Hf4Co7Ge6(211) [Im-3m] was studied in r²SCAN (remark: on (211), with the saddle 0.75 eV below the gas), where its activation barrier Ea for dissociative adsorption of NH3(g) calculated with the r2SCAN functional equals 0.00 eV.